- Ga$_{2}$O$_{3}$ (gallium sesquioxide) [C2/m, no. 12], β-Ga2O3 structure, b < c < a, β = 104°, uniaxial compression along [001], all other stress components relaxed: r2SCAN meta-GGA bond distance r_Ga–O (bond stretched most by the load, compressive strain 0%) 1.941 angstrom, bond distance r_Ga–O (bond stretched most by the load, compressive strain 0.8%) 1.946 angstrom, bond distance r_Ga–O (bond stretched most by the load, compressive strain 2%) 1.953 angstrom, bond distance r_Ga–O (bond stretched most by the load, compressive strain 4%) 1.965 angstrom, bond distance r_Ga–O (bond stretched most by the load, compressive strain 6%) 1.980 angstrom, bond distance r_Ga–O (bond stretched most by the load, compressive strain 8%) 1.997 angstrom